DFT results

InWO$_{3}$ (space group Pm-3m) / r2SCAN meta-GGA / max. Γ phonon freq. (computed cell): 742.0 cm⁻¹
CdZn$_{3}$O$_{4}$ (space group P3m1), neutral vacancy on the Cd sublattice, relative to the pure elements, supercell of 32 atoms / SevenNet-0 (machine-learned potential) / formation enthalpy: 4.1 eV
Sn$_{3}$S$_{4}$Se$_{2}$ (space group C2/m), two-dimensional (2D) nanosheet, layer number N = 1 / DFT (PBE) / ionisation energy: 6.1 eV
InScO$_{3}$(100) surface (space group C2/m), film thickness 11.5 Å / LAK / ionisation energy: 6.4 eV
MgZnO2 (space group Cmmm), (010) surface, 7.8 Å film / SevenNet-l3i5+D3(BJ) (machine-learned potential) / γ$_{surf}$: 3.2 J m⁻²
full-Heusler FeCo$_{2}$In(110) surface, film thickness 8.3 Å / PW91 / workfunction: 4.4 eV
BaSrSi$_{4}$ (space group I-4m2) / DFT (PBEsol) / calculated band gap: 0.0 eV
Hf$_{3}$ZrMn$_{8}$ (space group P3m1) / DFT (PBEsol) / density of states within about 0.4 eV of the Fermi energy: 1.246 states/eV per atom / spin polarisation of the electronic states near the Fermi level: 12.34 % / maximum site-projected spin moment: 0.759 μ_B / excess enthalpy over a mechanical mixture of P63/mmc ZrMn$_{2}$ and P63/mmc HfMn$_{2}$: 0.376 meV per atom
w-boron nitride / RPBE / calculated largest E$_{g}$ near the Fermi energy: 5.512 eV / calculated highest occupied to lowest unoccupied eigenvalue gap: 5.512 eV; vs expt.: BN (h-BN, P63/mmc): band gap 6.1 eV
Zn3P2S8 (space group P-4n2), Li substituting for Zn (site 2 of 2), 1 in 6 / RPBE+D3 (remark: doubtful: it includes the strain energy of another functional's geometry) / substitution energy: 0.0 eV
NaLiI$_{6}$O$_{16}$ (space group P-4) / DFT (PBE) (remark: doubtful) / conduction-band effective mass: 1.29 m_0
InGa$_{2}$As$_{2}$Sb (space group Cm), -1% biaxial strain in the (001) plane, indexed on the ordered cell / DFT-LDA / calculated highest occupied to lowest unoccupied eigenvalue gap: 0.000 eV
Ge2TeSe (space group Pmc21) / rev-vdW-DF2 / hole effective mass m$_{h}$* harmonically averaged over directions: 0.292 m_0 / VRH shear modulus G: 15.31 GPa / Young's modulus (Voigt–Reuss–Hill average): 38.81 GPa / polycrystalline Poisson's ratio ν (Hill average): 0.268
Mg2Al3InS8 (space group R-3m) / DFT (PBE) / mass density: 2.952 g/cc / ⟨d$_{NN}$⟩: 2.460 angstrom / cell parameter a: 7.303 angstrom / c-axis lattice parameter: 18.30 angstrom / mean bond length at the In site for 6-fold coordination: 2.608 angstrom / mean bond length at the Al site for 6-fold coordination: 2.457 angstrom
ZrGeSb (space group P4/nmm), neutral vacancy on the Zr sublattice, 24 atoms/cell / DFT (PBEsol) / density of states within about 0.4 eV of the Fermi energy: 0.456 states/eV per atom
Mg$_{2}$AsCl(11-20) surface (space group R3m), film thickness 8.7 Å / DFT (PBEsol) / ⟨d$_{NN}$⟩: 2.474 angstrom / separation of the film's two opposite outermost atomic planes: 7.515 angstrom / minimum interatomic distance: 2.376 angstrom
PbTe (lead telluride), (001)-cut slab, ~10 Å thick / HSE06 hybrid DFT / ionisation energy: 4.7 eV
Hf$_{4}$C$_{3}$N(11-20) surface (space group R-3m), film thickness 6.5 Å / DFT (PBEsol) / workfunction: 3.3 eV
Ba$_{2}$Pd$_{4}$P$_{2}$SbAs (space group I4mm) / optB86b-vdW (remark: doubtful) / density of states within about 0.4 eV of the Fermi energy: 0.387 states/eV per atom
TiMoP$_{2}$ (space group Imm2) / DFT (PBE) / bulk modulus B: 178 GPa
ThGeO4 (space group I41/a), (001) surface, 8.6 Å film / MACE-MPA-0+D3(BJ) (machine-learned potential) / γ$_{surf}$: 1.1 J m⁻²
SnGe$_{7}$ (space group Cm) / DFT (PBEsol) / cell parameter a: 15.16 angstrom / unit-cell edge length b: 4.094 angstrom / c-axis lattice parameter: 7.096 angstrom
HfSi$_{2}$N$_{4}$ (space group P2$_{1}$/m) / DFT (PBE) (remark: doubtful: it includes the strain energy of another functional's geometry) / E$_{form}$: -1.1 eV per atom
TiSi$_{2}$O$_{6}$ (space group C222), neutral Si-on-Ti antisite, 36 atoms/cell / HSE03 / calculated largest E$_{g}$ near the Fermi energy: 5.593 eV / calculated highest occupied to lowest unoccupied eigenvalue gap: 5.593 eV